Compound & Symmetry & Case & Theory & Remark & Result & experiment \\
\hline
Ni3NbP3 & Pbam & - & PET-MAD, harmonic, on a structure that the potential relaxed and DFT didn't & - & MLIP-predicted lowest ω_opt(Γ) (< 0 if imaginary) 88 1/cm; highest Γ-point phonon frequency without LO-TO splitting (machine-learning potential) 422 1/cm; lowest phonon frequency at cell-doubling wavevectors from a machine-learning potential (negative if imaginary) 51 1/cm; imaginary soft-mode frequency from an ML potential (most negative value, 0 if none) 0 1/cm; highest phonon frequency from a machine-learned interatomic potential 422 1/cm; mean phonon frequency ⟨ω⟩ (MLIP) 244 1/cm & - \\
Sr4Ca4Ti3Ge5O24 & I41/a & - & r2SCAN meta-GGA & - & volume 13.1 A^3/atom & - \\
Mn8V7Si & Pm-3m & - & r2SCAN meta-GGA & - & volume 13.2 A^3/atom & - \\
MgZr(BO3)2 & C2/c & - & r2SCAN meta-GGA & - & D_calc 4.31 g cm⁻³; ΔE vs. competing phases 35 meV atom⁻¹; cohesive energy E_c 6.70 eV atom⁻¹ & - \\
TaO5N & Cmcm & - & r²SCAN+rVV10 & - & volume 13.1 A^3/atom & - \\
SnAu2Rb2 & Fdd2 & - & r2SCAN meta-GGA & - & volume 34.2 A^3/atom & - \\
ScBaF & I4/mmm & - & r2SCAN meta-GGA & the magnetic order is undecided & maximum magnetic moment on an individual atom 0.62 Bohr magnetons; spontaneous magnetization 0.13 T; spin polarization ratio at the Fermi energy (absolute value) 67 %; E(lowest non-FM order) − E(FM) 0.0 meV per magnetic atom & - \\
wurtzite-derived CdGeN2 & - & - & r²SCAN+rVV10 & - & volume 13.0 A^3/atom & - \\
MoV2O8 & P2_1/m & - & HSE06 hybrid DFT & - & calculated band-gap energy 2.99 eV & - \\
VSbO4Se & P1 & - & r²SCAN+U+rVV10 & - & formation energy -1.74 eV atom⁻¹ & - \\
InNaFr2Cl6 & Fm-3m & - & HSEsol & - & net magnetization 0.00 Bohr magnetons per atom & - \\
Ti6MnGe & Pmma & - & r2SCAN meta-GGA & - & D_calc 5.23 g cm⁻³; ΔE vs. competing phases 48 meV atom⁻¹; cohesive energy E_c 4.64 eV atom⁻¹; density of states at the Fermi energy 0.75 per eV per atom & - \\
Sc2Co3Ni5 & R-3m & - & r2SCAN meta-GGA & - & formation energy -0.11 eV atom⁻¹ & - \\
CaMg2VO4 & R-3m & - & r²SCAN+U & - & maximum magnetic moment on an individual atom 2.23 Bohr magnetons; spontaneous magnetization 0.00 T; E(lowest non-FM order) − E(FM) -178 meV per magnetic atom & - \\
Fe5LiO8 & P4_332 & transition: Curie & HSE06 fit to orders, Monte Carlo & - & Curie point from an HSE06 fit to magnetic orderings 716 K & Curie temperature = 943 K (ordered structure) \\
FeO & P2_1/c & - & r²SCAN+U & - & net magnetization 0.00 Bohr magnetons per atom & - \\
Co2TiH6 & Immm & - & r2SCAN meta-GGA & - & net magnetization 0.00 Bohr magnetons per atom & - \\
HgBH3Te & Pnma & - & r²SCAN+rVV10 & - & D_calc 5.72 g cm⁻³; ΔE vs. competing phases 81 meV atom⁻¹; cohesive energy E_c 2.75 eV atom⁻¹ & - \\
Ta6PdC5 & P63/mmc & - & r2SCAN meta-GGA & - & net magnetization 0.00 Bohr magnetons per atom & - \\
ReB2-type MnB2 & P6_3/mmc & - & r2SCAN meta-GGA & - & maximum magnetic moment on an individual atom 0.60 Bohr magnetons; spontaneous magnetization 0.00 T; spin polarization ratio at the Fermi energy (absolute value) 0.00 %; E(lowest non-FM order) − E(FM) -11 meV per magnetic atom & MnB2 (AlB2 type, P6/mmm): saturation moment per atom = 0.0833 μB (bulk magnetic measurements); MnB2 (P6/mmm): ordered moment = 2.6 μB (for Mn, 77 K) \\
Cu3Se2O6F2 & C2/m & - & r²SCAN+U+rVV10 & - & net magnetization 0.00 Bohr magnetons per atom & - \\
Mo3O5 & C2/c & - & HSE06 hybrid DFT & - & D_calc 6.93 g cm⁻³ & - \\
B14Se5 & Cm & - & r²SCAN+rVV10 & - & formation energy -0.17 eV atom⁻¹ & - \\
TcWSi & Pnma & - & r2SCAN meta-GGA & - & rigidity modulus 73.7 GPa; Young's modulus E 203 GPa & - \\
SiSe & C2/m & - & r²SCAN+rVV10 & - & formation energy -0.34 eV atom⁻¹ & - \\
Mn3Y2Si (0001) surface & R-3m & - & r2SCAN meta-GGA & - & work function φ 2.77 eV & - \\
WZn3PrN5 & P6_3mc & - & r2SCAN meta-GGA & - & D_calc 6.47 g cm⁻³; ΔE vs. competing phases 177 meV atom⁻¹ & - \\
IrScSbTe5 & P1 & - & r²SCAN+rVV10 & - & formation energy -0.56 eV atom⁻¹ & - \\
SrTa3Au & I4mm & - & r2SCAN meta-GGA & the magnetic order is undecided & maximum magnetic moment on an individual atom 0.09 Bohr magnetons; spontaneous magnetization 0.03 T; spin polarization ratio at the Fermi energy (absolute value) 6 %; E(lowest non-FM order) − E(FM) 1 meV per magnetic atom & - \\
WMn3O6 & R3 & - & r²SCAN+U & - & stabilisation energy of spiral magnetic order with respect to the lowest-energy collinear order 0.5 meV per magnetic atom & - \\
ordered Mg0.25Zn0.75O & I4/mmm & - & HSE06 hybrid DFT & - & bulk modulus K at the HSE06 level 184 GPa; shear modulus (HSE06) 88 GPa; elastic modulus E at the HSE06 level 228 GPa & - \\
RaBiO3 & R3 & - & HSE06 hybrid DFT & - & calculated E_g^dir 2.80 eV & - \\